an O dangling bond (backed by one Si) with F in place of the O near the interface of SiO2 on the polar faces of 4H-SiC (3.3 Å into the amorphous SiO2 from interface 1, the Si face, (0001), of 4H-SiC against SiO2) was studied in DFT-r2SCAN (remark: one site in one model; shallow levels aren't counted), where its stable charge across the gap of 4H-SiC equals 0.00 e.